DFT results

BaPdP [P213] by DFT (r2SCAN) => ⟨q_Bader⟩(Ba) 1.28 e, ⟨q_Bader⟩(Pd) -0.48 e, ⟨q_Bader⟩(P) -0.80 e
CrO6PaSi [P-31c, trigonal] by r²SCAN+U => ⟨q_Bader⟩(Cr) 1.94 e, ⟨q_Bader⟩(Pa) 2.99 e, ⟨q_Bader⟩(Si) 3.31 e, ⟨q_Bader⟩(O) -1.37 e
Nb2Pd2Pt [Immm, orthorhombic] by DFT (r2SCAN) => ⟨q_Bader⟩(Nb) 1.22 e, ⟨q_Bader⟩(Pd) -0.58 e, ⟨q_Bader⟩(Pt) -1.27 e
AgAl5La6 [Cmmm, orthorhombic] by DFT (r2SCAN) => ⟨q_Bader⟩(La) 1.14 e, ⟨q_Bader⟩(Ag) -1.07 e, ⟨q_Bader⟩(Al) -1.16 e
NiRuSn4 [I4/mcm, tetragonal] by DFT (r2SCAN) => ⟨q_Bader⟩(Ni) -0.22 e, ⟨q_Bader⟩(Ru) -0.79 e, ⟨q_Bader⟩(Sn) 0.25 e
La2Mg2Zn15 [R-3m, rhombohedral] by DFT (r2SCAN) => ⟨q_Bader⟩(La) 1.34 e, ⟨q_Bader⟩(Mg) 1.50 e, ⟨q_Bader⟩(Zn) -0.38 e
C18Ho10Mn13 [I-43m, cubic] by DFT (r2SCAN) => ⟨q_Bader⟩(Ho) 1.79 e, ⟨q_Bader⟩(Mn) 0.59 e, ⟨q_Bader⟩(C) -1.42 e
B3Fe2 [P63/mmc, hexagonal] by DFT (r2SCAN) => ⟨q_Bader⟩(Fe) 0.28 e, ⟨q_Bader⟩(B) -0.19 e
Li2NaO6Rh3 [C2/m, monoclinic] by DFT (r2SCAN) => ⟨q_Bader⟩(Na) 0.87 e, ⟨q_Bader⟩(Li) 0.92 e, ⟨q_Bader⟩(Rh) 1.29 e, ⟨q_Bader⟩(O) -1.09 e
AlAuBaSr [R3m, rhombohedral] by r²SCAN+rVV10 => ⟨q_Bader⟩(Ba) 0.91 e, ⟨q_Bader⟩(Sr) 0.92 e, ⟨q_Bader⟩(Au) -2.45 e, ⟨q_Bader⟩(Al) 0.62 e
CaYCu4Si4 [P4/mmm] by DFT (r2SCAN) => ⟨q_Bader⟩(Ca) 1.37 e, ⟨q_Bader⟩(Y) 1.71 e, ⟨q_Bader⟩(Cu) -0.30 e, ⟨q_Bader⟩(Si) -0.47 e
BeS2Zn [Pmn21, orthorhombic] by DFT (r2SCAN) => ⟨q_Bader⟩(Zn) 0.96 e, ⟨q_Bader⟩(Be) 1.68 e, ⟨q_Bader⟩(S) -1.32 e
CaMgO6Ti2 [R3, rhombohedral] by DFT (r2SCAN) => ⟨q_Bader⟩(Ca) 1.59 e, ⟨q_Bader⟩(Mg) 1.76 e, ⟨q_Bader⟩(Ti) 2.31 e, ⟨q_Bader⟩(O) -1.33 e
Ga8Pd3Y3 [C2/m, monoclinic] by DFT (r2SCAN) => ⟨q_Bader⟩(Y) 1.68 e, ⟨q_Bader⟩(Pd) -1.10 e, ⟨q_Bader⟩(Ga) -0.22 e
Y4RuAu [C2/c] by DFT (r2SCAN) => ⟨q_Bader⟩(Y) 1.28 e, ⟨q_Bader⟩(Ru) -2.48 e, ⟨q_Bader⟩(Au) -2.65 e
Fe8MnNb3 [R3m, rhombohedral] by DFT (r2SCAN) => ⟨q_Bader⟩(Nb) 0.90 e, ⟨q_Bader⟩(Mn) 0.37 e, ⟨q_Bader⟩(Fe) -0.39 e
C4H10N2S [P21/c, monoclinic] by r²SCAN+rVV10 => ⟨q_Bader⟩(C) 0.46 e, ⟨q_Bader⟩(H) 0.09 e, ⟨q_Bader⟩(N) -1.28 e, ⟨q_Bader⟩(S) -0.16 e
Au2Bi2In2Pt [C2/m, monoclinic] by r²SCAN+rVV10 => ⟨q_Bader⟩(Pt) -0.92 e, ⟨q_Bader⟩(Au) -0.69 e, ⟨q_Bader⟩(In) 0.75 e, ⟨q_Bader⟩(Bi) 0.40 e
LaMgScZn [P4mm, tetragonal] by DFT (r2SCAN) => ⟨q_Bader⟩(La) 0.81 e, ⟨q_Bader⟩(Sc) 1.20 e, ⟨q_Bader⟩(Mg) -0.20 e, ⟨q_Bader⟩(Zn) -1.81 e
Ba3Ga2Ge3 [Cmcm, orthorhombic] by DFT (r2SCAN) => ⟨q_Bader⟩(Ba) 1.17 e, ⟨q_Bader⟩(Ga) -0.15 e, ⟨q_Bader⟩(Ge) -1.07 e
NaBa2ReO6 [Fm-3m] by DFT (r2SCAN) => ⟨q_Bader⟩(Na) 0.87 e, ⟨q_Bader⟩(Ba) 1.63 e, ⟨q_Bader⟩(Re) 3.10 e, ⟨q_Bader⟩(O) -1.21 e
CaLa3Ni14 [R3m] by DFT (r2SCAN) => ⟨q_Bader⟩(Ca) 1.25 e, ⟨q_Bader⟩(La) 1.34 e, ⟨q_Bader⟩(Ni) -0.38 e
C10H14MnO9 [P-1, triclinic] by r²SCAN+rVV10 => ⟨q_Bader⟩(Mn) 1.60 e, ⟨q_Bader⟩(H) 0.31 e, ⟨q_Bader⟩(C) 0.54 e, ⟨q_Bader⟩(O) -1.26 e
LaMg4Ge2 [P42/mnm] by DFT (r2SCAN) => ⟨q_Bader⟩(La) 1.40 e, ⟨q_Bader⟩(Ge) -2.91 e
C13H13BrCuN2O2 [P-1, triclinic] by r²SCAN+rVV10 => ⟨q_Bader⟩(N) -1.33 e, ⟨q_Bader⟩(H) 0.12 e, ⟨q_Bader⟩(Cu) 1.03 e, ⟨q_Bader⟩(C) 0.24 e, ⟨q_Bader⟩(O) -1.19 e, ⟨q_Bader⟩(Br) -0.59 e
Ba2YSnO6 [Fm-3m] by DFT (r2SCAN) => ⟨q_Bader⟩(Ba) 1.59 e, ⟨q_Bader⟩(Y) 2.20 e, ⟨q_Bader⟩(Sn) 2.56 e, ⟨q_Bader⟩(O) -1.32 e
TbCrO3 [Pnma] by r²SCAN+U => ⟨q_Bader⟩(Tb) 2.19 e, ⟨q_Bader⟩(Cr) 1.85 e, ⟨q_Bader⟩(O) -1.35 e
SSe3Sn2 [Pm, monoclinic] by r²SCAN+rVV10 => ⟨q_Bader⟩(Sn) 1.45 e, ⟨q_Bader⟩(Se) -0.68 e, ⟨q_Bader⟩(S) -0.85 e
AgGa2In [C2/m, monoclinic] by DFT (r2SCAN) => ⟨q_Bader⟩(Ag) -0.33 e, ⟨q_Bader⟩(In) 0.18 e, ⟨q_Bader⟩(Ga) 0.07 e
Co2Ni5Rh4 [C2/m] by DFT (r2SCAN) => ⟨q_Bader⟩(Co) 0.25 e, ⟨q_Bader⟩(Ni) 0.09 e, ⟨q_Bader⟩(Rh) -0.24 e
Y2AgAu3Ga4 [P-4m2] by DFT (r2SCAN) => ⟨q_Bader⟩(Y) 1.79 e, ⟨q_Bader⟩(Ag) -0.44 e, ⟨q_Bader⟩(Au) -1.36 e, ⟨q_Bader⟩(Ga) 0.23 e
As7Rh12Sr2 [P-6, hexagonal] by DFT (r2SCAN) => ⟨q_Bader⟩(Sr) 1.37 e, ⟨q_Bader⟩(Rh) -0.21 e, ⟨q_Bader⟩(As) -0.04 e